derived from our DFT code (r2SCAN) and from the RPA on the volume (on r2SCAN's orbitals) run on silver lead pyrophosphate (P-1) finished: RPA-induced shrinkage = 0.0 %
derived from ABINIT (r2SCAN) and from the RPA on the volume (on r2SCAN's orbitals) run on Li3Rh2Sn3 (Pn-3m) finished: RPA-induced shrinkage = 2.0 %